Calculations on HgZnS2 in P2 (+2.4% uniaxial strain along [001]) with LDA yield a calculated min. direct gap of 0.451 eV.

Calculations on KZnP in P6_3/mmc (-1% biaxial strain in the (0001) plane) with PBE+D4 yield a calculated min. direct gap of 0.952 eV.

With PBE0, we obtain for In2Ga2AsSb3 in Cm (+1.5% biaxial strain in the (001) plane, other dimensions held) a calculated min. direct gap of 0.783 eV.

With PBEsol+D3(BJ), we obtain for In2Ga3Al3N8 in Pm (-2% biaxial strain in the (001) plane) a calculated min. direct gap of 1.048 eV.

With GW (G₀W₀@PBE), we obtain for SnSi4C5 in P3m1 (+1.5% biaxial strain in the (0001) plane) a calculated min. direct gap of 3.297 eV.

Calculations on orthorhombic BaTiO3 with GW (G₀W₀@PBEsol) yield a calculated min. direct gap of 4.114 eV. In experiments on BaTiO3 (tetragonal, P4mm), the smallest direct gap is 3.05 eV (single crystal, 298 K, from k^2 extrapolation, optical absorption edge).

Calculations on InGaO3 in R-3 (at 8 GPa) with GW (G₀W₀@PBE) yield a calculated min. direct gap of 3.701 eV. Measurements on InGaO3 (β-Ga2O3 type, C2/m) at ambient pressure find a band gap of 3.3 eV (approximate).

Calculations on ScMg2TaO6 in Fm-3m with PBEsol0 yield a calculated min. direct gap of 3.049 eV.